Calculated properties

DD-PBE0 on HSE06 geometries gives N on O's site next to Zr on Hf's site in monoclinic HfO2 (P21/c) (charge +2, spin 1/2, on the O site with 3 Hf at a mean 2.08 Å, about C1 symmetry, nucleus: O with 1 Zr at 2.07 Å and 2 Hf at 2.08 to 2.15 Å, 2.62 Å from the atom with the most spin) an isotropic ¹⁷O hyperfine constant A_iso of -4.86 MHz, an anisotropic ¹⁷O hyperfine coupling constant b (A∥ = a + 2b) of -5.27 MHz, a CQ(¹⁷O) of 0.70 MHz and a Voronoi spin population of the atom of 0.032 electrons.

r2SCAN on HSE06 geometries predicts that the Ca_Al defect in alpha-Al2O3 (charge +1, spin 1, about C1 symmetry, nucleus: O with 3 Al at 1.87 to 1.96 Å, 1 O at 2.13 Å and 1 Ca at 2.16 Å, 2.13 Å from the atom with the most spin) (remark: in a test radical the isotropic part was over 25% off the all-electron value) has an isotropic ¹⁷O hyperfine constant A_iso of -41.1 MHz and an anisotropic ¹⁷O hyperfine coupling constant b (A∥ = a + 2b) of -36.0 MHz.

DD-PBE0 on HSE06 geometries predicts that the La_Zr–C_O complex in monoclinic ZrO2 (charge 0, spin 1/2, on the O site with 4 Zr at a mean 2.21 Å, about C1 symmetry, nucleus: O with 1 C at 1.39 Å and 3 Zr at 2.23 to 2.45 Å, 1.39 Å from the atom with the most spin) has an isotropic ¹⁷O hyperfine constant A_iso of -20.8 MHz, an anisotropic ¹⁷O hyperfine coupling constant b (A∥ = a + 2b) of -33.6 MHz, a CQ(¹⁷O) of -6.70 MHz and a Voronoi spin population of the atom of 0.191 electrons.